Simulation summary

Within ωB97M-V//PBE0-D3(BJ), the gas-phase reaction V(NiPr2)4 → VH(NiPr2)3 + iPrN=CMe2 (remark: not checked against measurements) is found to have an activation enthalpy at 298 K (one step) of 202.5 kJ/mol, a Gibbs energy of activation at 298 K and 1 bar (one step) of 205 kJ/mol, a Gibbs energy of activation at 500 K and 1 bar (one step) of 206 kJ/mol and a Gibbs energy of activation at 700 K and 1 bar (one step) of 207 kJ/mol.

Within ωB97M-V/SMD//B3LYP-D4, the first saddle point on the reaction path for B–N bond breaking by water with H3PO4 assistance in the water-solvated SiBN model cluster B(OH)2-NHSiH3 (3 further explicit waters, etchant at 1 mol/L, associative path; at this point: B-O forms) is found to have a B-N Wiberg bond order (bond to the leaving group) of 0.71, an intrinsic atomic orbital charge on the central B of 0.88 e, an intrinsic atomic orbital charge on the leaving N of -0.86 e and a B-O Wiberg bond order (forming bond) of 0.26.